Ti3Mg16Si5O32 (space group Pm)
functional: r2SCANh
density: 3.32 g/cm³
energy above competing phases: 35 meV/atom

beta′-MoO3 (space group P21/c)
functional: r2SCAN+U
density: 4.47 g/cm³
energy above competing phases: -38 meV/atom
observed: MoO3 (orthorhombic, Pnma): density = 4.692 g/cm³

Ta2Zr3Si3C (space group P63/mcm)
functional: r²SCAN
density: 8.47 g/cm³
energy above competing phases: -3 meV/atom
cohesive energy: 6.97 eV/atom
states at Fermi level: 0.18 per eV per atom

C2H2O4 (space group P21/c)
functional: r2SCAN+D4
density: 2.04 g/cm³
energy above competing phases: 100 meV/atom

GdFe(NH2)6 (space group P-1)
functional: r2SCAN+rVV10
density: 3.39 g/cm³
cohesive energy: 3.72 eV/atom

MnNi3O4 (space group R-3m)
functional: r2SCAN+U
density: 6.40 g/cm³

LuOCl (space group Pmmn)
functional: r2SCAN+rVV10
density: 6.08 g/cm³
energy above competing phases: 74 meV/atom
cohesive energy: 6.25 eV/atom

BiLi2K (space group P63/mmc)
functional: r2SCAN+rVV10
density: 3.68 g/cm³
energy above competing phases: 27 meV/atom
cohesive energy: 2.25 eV/atom

FeCuSeS (space group Cmm2)
functional: r²SCAN
density: 4.73 g/cm³
energy above competing phases: 15 meV/atom
cohesive energy: 3.96 eV/atom

Co4BaRa3O12 (space group Pmm2)
functional: r2SCAN+U
density: 7.46 g/cm³
energy above competing phases: 2 meV/atom

metavanadic acid (space group Pnma)
functional: r2SCAN+rVV10
density: 3.06 g/cm³
cohesive energy: 5.23 eV/atom

Fe2AgLiTe4 (space group I-42m)
functional: r2SCAN+rVV10
density: 5.34 g/cm³
cohesive energy: 3.29 eV/atom

V2HgCeO8 (space group I-4m2)
functional: r²SCAN
density: 5.75 g/cm³
energy above competing phases: 1 meV/atom
cohesive energy: 5.51 eV/atom

MgNa2Cl4 (space group I-42d)
functional: r2SCAN+rVV10
density: 2.02 g/cm³
energy above competing phases: 58 meV/atom
cohesive energy: 3.46 eV/atom

HgBa2Sb2 (space group Ibam)
functional: PBE
density: 6.14 g/cm³
energy above competing phases: -7 meV/atom
cohesive energy: 2.70 eV/atom
states at Fermi level: 0.089 per eV per atom

Na2CdZnSb2 (space group Pmc21)
functional: PBE
density: 4.98 g/cm³
energy above competing phases: 5 meV/atom
cohesive energy: 1.89 eV/atom

FePO3F (space group Cmc21)
functional: r2SCAN+U
density: 3.57 g/cm³
energy above competing phases: 22 meV/atom

K3TcNCl4 (space group P4/mmm)
functional: r2SCAN+rVV10
density: 3.18 g/cm³
energy above competing phases: 206 meV/atom
cohesive energy: 3.69 eV/atom
states at Fermi level: 0.08 per eV per atom

BiSnAsTe (space group F-43m)
functional: r2SCAN+rVV10
density: 7.65 g/cm³
energy above competing phases: 30 meV/atom
cohesive energy: 3.03 eV/atom
states at Fermi level: 0.03 per eV per atom

cesium tetrathiotungstate (space group Pmn21)
functional: r2SCAN+rVV10
density: 4.06 g/cm³
energy above competing phases: 37 meV/atom
cohesive energy: 4.36 eV/atom

AuBa3 (space group R-3c)
functional: r²SCAN
density: 4.69 g/cm³
energy above competing phases: 5 meV/atom
cohesive energy: 2.81 eV/atom
states at Fermi level: 0.72 per eV per atom

UO3H3Cl (space group R3m)
functional: r2SCAN+rVV10
density: 5.85 g/cm³
energy above competing phases: 74 meV/atom
cohesive energy: 4.78 eV/atom

RhThSi (space group I41md)
functional: r²SCAN
density: 9.64 g/cm³
energy above competing phases: 17 meV/atom
cohesive energy: 6.38 eV/atom
states at Fermi level: 0.67 per eV per atom

Rb4SiS4 (space group P-421c)
functional: PBE
density: 2.73 g/cm³
energy above competing phases: -15 meV/atom
cohesive energy: 3.32 eV/atom

GaMn6ScGe5 (space group P-6m2)
functional: r²SCAN
density: 7.21 g/cm³
energy above competing phases: 17 meV/atom
cohesive energy: 3.79 eV/atom
states at Fermi level: 0.38 per eV per atom

Sn3Nd2Sb5 (space group I4/mmm)
functional: r2SCAN+rVV10
density: 6.78 g/cm³
states at Fermi level: 0.477 per eV per atom

Sr2TlPoO6 (space group P-1)
functional: r²SCAN
density: 7.48 g/cm³
cohesive energy: 4.34 eV/atom
states at Fermi level: 0.065 per eV per atom

Mo3S2Cl6 (space group P3m1)
functional: PBEsol
density: 3.67 g/cm³

LiYS2 (space group Pnma)
functional: r²SCAN
density: 3.23 g/cm³
energy above competing phases: 18 meV/atom
cohesive energy: 5.00 eV/atom

Hg2CrO4 (space group Fd-3m)
functional: r2SCAN+U
density: 8.31 g/cm³
states at Fermi level: 0.228 per eV per atom

LaNaCs2As2 (space group P-4m2)
functional: r²SCAN
density: 4.32 g/cm³
energy above competing phases: -20 meV/atom
cohesive energy: 2.96 eV/atom

MgY3H5 (space group P4/nmm)
functional: PBE
density: 3.85 g/cm³
energy above competing phases: 7 meV/atom
cohesive energy: 3.42 eV/atom
states at Fermi level: 0.31 per eV per atom